With RPBE//rev-vdW-DF2, we obtain for I transfer from adsorbed SiHI to the Si/Ti-terminated C54-TiSi2(131) surface (unit cell with a < b < c) to give SiH* and I* an activation barrier from the adsorbed reactant of 0.02 eV.
Calculations on the second transition state in the aqueous cleavage of the Si-N bond of Si(OH)3-NHSiF3 (a cluster model of silicon nitride) by HF with H3O⁺ (3 further explicit waters, etchant at 1 mol/L, its parts already together, associative path; at this point: H transfer) with ωB97M-V/SMD//B3LYP-D4 yield a Si-N Wiberg bond order (bond to the leaving group) of 0.70, an intrinsic atomic orbital charge on the central Si of 1.91 e and an intrinsic atomic orbital charge on the leaving N of -1.22 e.
Calculations on the gas-phase reaction AlEt2Cl + H2O → AlEt2(OH) + HCl with transition-state theory on PBE0-D3(BJ)//ωB97M-V (remark: not checked against measurements; the saddle lies below the separated products; the reactants first form a complex; the barrier from the reactants' complex may be much higher) yield a log10 of the rate per molecule in s⁻¹ under 100 Pa of the co-reactant (200 °C) of 2.6, a log10 of the rate per molecule in s⁻¹ under 100 Pa of the co-reactant (300 °C) of 2.6 and a log10 of the rate per molecule in s⁻¹ under 100 Pa of the co-reactant (400 °C) of 2.6.
With ωB97M-V//PBE0-D3(BJ), we obtain for the gas-phase reaction FeI2 → FeI + I (remark: unsure, as CCSD(T) disagrees; a ground state's spin is unsure) a bond dissociation enthalpy at 298 K of 301.5 kJ/mol, a Gibbs energy of reaction at 298 K and 1 bar of 265 kJ/mol, a Gibbs energy of reaction at 500 K and 1 bar of 238 kJ/mol and a Gibbs energy of reaction at 700 K and 1 bar of 211 kJ/mol.
Calculations on an isolated 0.89 nm thick (100) slab of cubic copper in Fm-3m, cubic (5 atomic layers) with r²SCAN (remark: this method missed its lab check on elements' work functions) yield a work function of 4.45 eV.
With r²SCAN, we obtain for Al-terminated theta-CuAl2(110) joined to Al2-terminated theta-CuAl2(110) through 3.3 × 10¹⁴ atoms cm⁻² of carbon (listed from the bottom up, close-packed rows parallel) (remark: an idealized interface) a mean Bader charge of the interlayer's C atoms of -3.03 e, a shortest C-Al distance of 1.96 Å and a shortest C-Cu distance of 2.91 Å.
With rev-vdW-DF2//r²SCAN+rVV10, we obtain for the reaction O-H* + Hf(OiPr)4 → O-Hf(OiPr)3* + iPrOH (Hf(OiPr)4 = tetraisopropoxohafnium) at a full inhibitor layer of acetic acid (bound by AcOH + OH* → C2H3O2* + H2O; 3.4 per nm²) on a-SiO2 slab with 4.1 surface OH per nm² (1.45 nm² cell) (remark: not checked against measurements; from a constrained structure, not a true saddle; one patch of a glass that a learned potential made; the slab has a lower form; the true top may be higher) a transition-state energy (relative to the separated reactants) of -0.44 eV, an activation barrier (from the adsorbed state) of 0.89 eV and a shift of the transition-state energy by the inhibitor (inhibited less uninhibited surface, each at its best site) of 0.73 eV.
Calculations on an O atom (neighbours Ga at 1.86 Å (which has 4 O), Zn at 2.04 Å (5 O), In at 2.18 Å (6 O), In at 2.46 Å (6 O)) in amorphous oxide with a metal composition of In:Ga:Zn = 2:1:1 (defect-free, quenched sample 7) with r²SCAN (remark: not checked against measurements; a learned potential made the glass) yield an initial-state O 1s binding-energy shift (relative to its element's mean in the defect-free film) of -0.37 eV.
Calculations on the gas-phase dissociative ionization e⁻ + InEt2Cl → InEtCl⁺ + C2H5 + 2 e⁻ with CCSD(T)//ωB97X-D3(BJ) (remark: not checked against measurements) yield a thermochemical threshold energy at 0 K of 9.29 eV.
With HSE06 ΔSCF on r²SCAN+rVV10 geometries, we obtain for a Si atom (bonded to 2 H and 2 N, and to Si of the surface) of intact adsorbed SiH2(NMe2)2 on clean Si(100)-p(2×2) with buckled dimers (coverage 0.85 per nm²) (remark: its lab check passed, but had no case like this; partly dissociated, with a bond stretched by over 18%) a core-level Si 2p3/2 binding energy (from the vacuum level of the adsorbate-free surface, calibrated to one measured line) of 105.68 eV and a core-level Si 2p3/2 binding-energy shift (relative to the substrate's own line) of 1.38 eV.
With LAK with a full core hole on r²SCAN geometries, we obtain for an O atom (neighbours Ga at 1.88 Å (which has 4 O), Ga at 1.97 Å (5 O), In at 2.24 Å (5 O), In at 2.55 Å (6 O)) in a-InGaZnO4 (cooling rate 270 K/ps) (defect-free, quenched sample 3, 1 eV broadening, energy scale calibrated to ZnO's measured peak) (remark: such values missed their lab check; a learned potential made the glass) an onset of the O K-edge absorption (where the cross-section reaches 0.25 Mb) of 532.34 eV, a centroid of the O K-edge absorption (over 528 to 548 eV) of 538.41 eV, a peak energy of the O K-edge absorption (1st of 2 peaks) of 535.0 eV and a peak energy of the O K-edge absorption (2nd of 2 peaks) of 544.1 eV.
With ωB97M-V//ωB97X-D3(BJ), we obtain for the gas-phase dissociation TaCl4(NMe2)⁺ → TaCl4 + NMe2⁺ (remark: not checked against measurements; a ground state's spin is unsure; the ion is taken intact, though it has a lower isomer) a dissociation energy at 0 K of 3.41 eV.
Calculations on MoO2Br2 adsorbed on bare Mo(110) (1.12 nm² cell) with r²SCAN+rVV10 (remark: the adsorbed molecule has a nearly broken bond) yield a change in the cell's dipole moment on adsorption (positive if its positive end points outward) of 0.16 e Å, a change in work function on adsorption of -0.31 eV, a zero-point correction to the adsorption energy of -0.02 eV and a harmonic entropy of adsorption (250 °C, 1 bar) of -199 J/(mol K).
Calculations on CH2NH(a) → CHNH(a) + H(a) on HfN(100)-Hf/N with harmonic transition-state theory on r²SCAN+rVV10//rev-vdW-DF2 (remark: the same calculation in rev-vdW-DF2 missed its lab check on barriers; the program warned about an electronic state) yield a log10 of the forward rate constant in s⁻¹ (200 °C) of 5.8, a log10 of the forward rate constant in s⁻¹ (300 °C) of 7.0, a log10 of the forward rate constant in s⁻¹ (400 °C) of 7.9, a log10 of the backward rate constant in s⁻¹ (300 °C, per site at unit coverages) of 7.5 and a log10 of the reaction probability per collision from the gas (300 °C) of 0.0.
With optB88-vdW//rev-vdW-DF2, we obtain for the reaction CHNH* → HCN* + H* on Si/Ti-terminated Ti5Si3(0001) (remark: the same calculation in rev-vdW-DF2 missed its lab check; the program warned about an electronic state) an activation barrier from the adsorbed reactant of 0.80 eV.
With r²SCAN ΔSCF, we obtain for Si incorporated on the Ga sublattice (Si_Ga) in zinc-blende gallium arsenide in F-43m, cubic (charge +1, atom: Ga with 4 As at 2.44 to 2.49 Å, 4.0 Å from the defect) (remark: such values missed their lab check, which had only other elements; one k-point can split like atoms by about 0.3 eV) a core-level Ga 2p binding-energy shift (relative to the perfect crystal) of 0.28 eV, an initial-state part of the Ga 2p shift (relative to the perfect crystal) of 0.28 eV and a final-state (screening) part of the Ga 2p shift (relative to the perfect crystal) of 0.00 eV.
Calculations on the gas-phase adduct of RhCl(CO) with N2H4 preceding oxidative addition to form Rh(NH2)2Cl(CO) (triplet) with r²SCAN-D4//ωB97X-D3(BJ) (remark: not checked against measurements) yield an enthalpy at 298 K relative to the separated reactants of -110.9 kJ/mol.
With HISS, we obtain for a regular Si-Si bond with added 2 H near the interface of Si4O5N2 on Si(001) (1.0 Å into the Si from interface 1) (remark: one site in one model; the same calculation in HSE06 missed its lab check) a transition level above valence band of Si (+2/0) of 0.12 eV.
With rev-vdW-DF2, we obtain for Al(CH3CH(CH2)CH3)2(iPr-amd) adsorbed on Al/Ni-terminated NiAl(110) (iPr-amd: N,N'-diisopropylacetamidinate) a longest Al-C bond length within the adsorbate of 2.37 Å, a longest C-C bond length within the adsorbate of 1.54 Å, a longest Al-N bond length within the adsorbate of 1.95 Å and a longest C-N bond length within the adsorbate of 1.46 Å.
Calculations on single Ta atom on freestanding 1T-ZrS2 monolayer with one S vacancy in the top S layer with RPBE on r²SCAN+rVV10 geometries (remark: the same calculation in r2SCAN+rVV10 missed its lab check; may not be converged) yield an energy relative to the free atom (at the transition state for passing through) of -3.64 eV and an energy relative to an adatom on the pristine sheet (at the transition state for passing through) of 1.69 eV.
Calculations on wurtzite-structure GaN containing 25 at.% calcium and 12.5 at.% tantalum relative to total cations (stress-free, one quasi-random Ga30Ca12Ta6N48 cell) with PBEsol (remark: not checked against measurements) yield a lattice constant a of 3.357 Å and a lattice constant c of 5.401 Å.
With ωB97M-V//ωB97X-D3(BJ), we obtain for the gas-phase dissociative electron attachment e⁻ + ZrCl2(OtBu) → ZrCl(OtBu) + Cl⁻ (remark: not checked against measurements; a ground state's spin is unsure) a thermochemical threshold energy at 0 K of 1.85 eV.
Calculations on gaseous Ir(EtCp)(CO) with ωB97M-V//ωB97X-D3(BJ) (remark: the singlet is spin-contaminated, so the true gap may be twice this; strong spin-orbit coupling is left out) yield an energy of the singlet relative to the triplet of 6.8 kJ/mol.
Calculations on the gas-phase reaction MoCl3(NH2)2 → MoCl3(NH2) + NH2 with CCSD(T)//PBE0-D3(BJ) (remark: not checked against measurements) yield a bond dissociation enthalpy at 298 K of 247.8 kJ/mol.